{"formula": "one cobalt adatom on a 1×1 commensurate zinc overlayer two atomic layers thick on Cu(111)", "xc": "r²SCAN+rVV10", "remark": "the added element's arrangement is assumed", "nearest Zn neighbor distance at the minimum-energy binding site [Å]": 2.22, "vertical adatom height in the most favourable adsorption site, referenced to the clean surface's outermost atom [Å]": 1.46, "Bader charge at the preferred adsorption site [e]": 0.12, "adatom spin moment magnitude (Hirshfeld) at the preferred adsorption site [μB]": 1.97}